Calculated properties

r²SCAN run on tetragonal intermetallic ScPt2In (space group P4/mmm) finished: density of states within about 0.2 eV of the Fermi level = 0.406 states/eV per atom, Drude plasma energy (mean over directions) = 5.145 eV, Drude plasma energy (in the basal plane) = 6.179 eV, Drude plasma energy (along c) = 1.747 eV, resistivity times mean free path, ρλ (mean over directions) = 13.09 10⁻¹⁶ Ω m², resistivity times mean free path, ρλ (in the basal plane) = 9.106 10⁻¹⁶ Ω m²
GGA-PBEsol run on tetragonal BaZn2Si2 (barium zinc silicide) (space group I4/mmm) finished: density of states within about 0.2 eV of the Fermi level = 0.177 states/eV per atom, Drude plasma energy (mean over directions) = 3.984 eV, Drude plasma energy (in the basal plane) = 4.300 eV, Drude plasma energy (along c) = 3.261 eV, resistivity times mean free path, ρλ (mean over directions) = 25.47 10⁻¹⁶ Ω m², resistivity times mean free path, ρλ (in the basal plane) = 22.62 10⁻¹⁶ Ω m²